Calculated properties

compound, space group, case, method, net spin moment [μB/atom]
PdNO2Cl6, Cmmm, at 1.5 GPa, rVV10, 0.09
SrMoF6, P312, -, PBEsol+SOC, 0.25